Calculated properties

compound; symmetry; case; functional; result
nickel monosilicide; Pmmn; +2.4% axial strain in the [010] direction; DFT (LDA); "density of states within about 0.2 eV of the Fermi energy 0.262 states/eV per atom; average electron speed at the Fermi level 5.789 10⁵ m/s; energy relative to the unstrained structure 1.395 meV atom⁻¹; applied uniaxial stress (σ > 0 for tension) 1.727 GPa"
ZrTi2N3; Immm; -1% axial strain in the [010] direction; optB88-vdW; "density of states within about 0.2 eV of the Fermi energy 0.423 states/eV per atom; energy relative to the unstrained structure 1.689 meV atom⁻¹; applied uniaxial stress (σ > 0 for tension) -5.038 GPa"